We ran LDA on the (010) surface of La6BiSe5 [C2/m] (19.5 Å film) and found that its work function Φ is 2.68 eV.
We ran r²SCAN on lead substituting for aluminum (Pb_Al) (3-fold site) in IrAl₃ [P6₃/mmc] (4.17% Pb) and found that its electronic DOS in a window of about ±0.4 eV centered on the Fermi energy is 0.157 states/eV per atom.